* vacant O site with 2 N occupying 2 adjacent O sites, near the amorphous SiO2/amorphous InGaZnO4 interface, d_int = 1.3 Å (in a-InGaZnO4, from interface #1): TASK (remark: one site in one model; shallow levels aren't counted; the defect moves or rebonds away from this site; a nearby site is lower; a lower state of another sort isn't counted; includes a wider rearrangement of the stack) stable charge state at the a-InGaZnO4 VBM 4 e, q(E_F = E_CBM), a-InGaZnO4 0.00 e